Calculated properties

| crystal | system | functional | remark | result |
|---|---|---|---|---|
| hexagonal tantalum disilicide (0001)/tetragonal AlInAs2(100) [zincblende (110)] | - | r2SCAN+rVV10 with HSE06 band edges | this method failed a lab check: a barrier's change between two metals on one substrate | electron barrier 0.61 eV; hole barrier 0.78 eV |
| MoNi4/SiGe(110) | - | r2SCAN with HSE06 band edges | this method failed its lab check | electron barrier 0.54 eV; hole barrier 0.49 eV |
| interstitial oxygen segregated at the WSi2(110)/Si(001) interface | 1.12 x 10^14 cm^-2 | HSE06 | another sort of site lies lower; an idealized interface; the same calculation in r2SCAN failed its lab check | electron barrier 0.86 eV; hole barrier 0.29 eV |
| NbSn2/germanium(110) | - | r2SCAN with HSE06 band edges | this method failed its lab check | electron barrier 0.59 eV; hole barrier 0.06 eV |
| hafnium diboride/silicon(001) | - | r2SCAN with HSE06 band edges | this method failed its lab check | electron barrier 0.43 eV; hole barrier 0.69 eV |
| ZrZn2/silicon(001) | - | r2SCAN with HSE06 band edges | this method failed its lab check | electron barrier 0.28 eV; hole barrier 0.83 eV |
| film of iridium(111) on rock salt-structured lithium fluoride (110) | - | r2SCAN+rVV10 with HSE06 band edges | - | electron barrier 6.91 eV |
| hexagonal molybdenum mononitride (11-20)/rhombohedral magnesium titanate (01-12) | - | r2SCAN+rVV10 with HSE06 band edges | this method failed a lab check: a barrier's change between two metals on one substrate | electron barrier 0.84 eV; hole barrier 4.43 eV |